First-principles data

AlIn3As4 [R-3m], point defect Al_{In}^{×} (site 1 of 2), 32-atom cell, from the pure elements
functional: HSE06
remark: doubtful: it includes the strain energy of another functional's geometry
defect formation energy: -0.16 eV

Zn3AgAu4Sr2 [P-4m2], point defect V_{Zn}^{×} (4-fold site), 30-atom cell, from the pure elements
functional: SevenNet-l3i5 (machine-learned potential)
remark: doubtful: it relaxed to a cell whose proportions differ from the given one's by over 8%
defect formation energy: 0.53 eV

Al7GaN8 [Amm2], point defect V_{Ga}^{×}, 64-atom cell, from the pure elements
functional: PBEsol
defect formation energy: 6.04 eV

TiScMgS4 [Imma], point defect Sc_{Mg}^{×}, 28-atom cell, from the pure elements
functional: r2SCAN
defect formation energy: -0.71 eV

Zn2Sc [P6/mmm], point defect Zn_{Sc}^{×}, 36-atom cell, Sc-rich
functional: LDA
defect formation energy: 2.08 eV

Pb3Se2Te [P2/m], point defect V_{Te}^{×}, 24-atom cell, from the pure elements
functional: r2SCAN
defect formation energy: 2.14 eV

GaInScN3 [Cm], point defect Sc_{Ga}^{×} (site 1 of 2), 36-atom cell, from the pure elements
functional: MS0
remark: doubtful: it includes the strain energy of another functional's geometry
defect formation energy: -2.74 eV

Sn2CaBa3O9 [P-3m1], point defect V_{Ba}^{×} (site 1 of 2), 30-atom cell, from the pure elements
functional: MACE-MPA-0 (machine-learned potential)
defect formation energy: 8.39 eV

InGa7Te2Se6 [P1], neutral Se vacancy (site 5 of 6), 32-atom cell, from the pure elements
functional: rVV10
defect formation energy: 2.67 eV

ZnCd5S4Se2 [P3m1], point defect V_{S}^{×} (site 4 of 4), 36-atom cell, from the pure elements
functional: HSE06
remark: doubtful: it includes the strain energy of another functional's geometry
defect formation energy: 2.90 eV

SnNiTi10Sb4 [C2], point defect Ni_{Ti}^{×} (15-fold site), 32-atom cell, from the pure elements
functional: r2SCAN
defect formation energy: 1.19 eV

Zn8CuHf3 [Cm], point defect V_{Zn}^{×} (site 2 of 4), 36-atom cell, from the pure elements
functional: r2SCAN+SOC
remark: doubtful: it includes the strain energy of another functional's geometry
defect formation energy: 1.81 eV